freestanding HfO2 thin film with (111) orientation and 5 cation layers derived from the R3 bulk structure, indexed on a 5.1 × 5.1 × 5.1 Å cell, with 4 H2O taken up on each face per 44 Å² cell, faces named by its polarization as cut | PBEsol on r²SCAN+rVV10 geometries (remark: not checked against measurements) | E(parent bulk) − E(monoclinic P21/c bulk) 192.5 meV per cation
a free-standing (111) film of 3 cation layers cut from cubic P-43m ZrO2, bare, held to its symmetry | PBEsol on r²SCAN+rVV10 geometries (remark: not checked against measurements) | E(parent bulk) − E(monoclinic P21/c bulk) 100.1 meV per cation